Calculated properties

r²SCAN gives Ga4 Pt2 Y3 [C2/m, no. 12] a stiffness coefficient c44 of 56.8 GPa, a stiffness coefficient c55 of 55.4 GPa, a stiffness coefficient c66 of 52.2 GPa, a stiffness coefficient c15 of -16.4 GPa, a stiffness coefficient c25 of -14.4 GPa and a stiffness coefficient c35 of -14.7 GPa.
r²SCAN gives Au6Zn5Al [C2/m] a stiffness coefficient c44 of 52.1 GPa, a stiffness coefficient c55 of 20.0 GPa, a stiffness coefficient c66 of 50.8 GPa, a stiffness coefficient c15 of 20.3 GPa, a stiffness coefficient c25 of -2.4 GPa and a stiffness coefficient c35 of -14.3 GPa.